Calculated properties

## 3C-silicon carbide [#216], C monovacancy (VC), 3C polytype, charge +1, spin 1/2, about Cs symmetry, nucleus: C with 4 Si at 1.86 to 1.90 Å, 3.57 Å from the atom with the most spin, mean of 4 alike
PBEsol on HSE06 geometries results
remark: not a gapped ground state in this method
isotropic ¹³C hyperfine coupling a: 8.57 MHz
axial ¹³C hyperfine coupling b (A∥ = a + 2b): 1.22 MHz
net spin on the atom (in its Voronoi cell): 0.014 electrons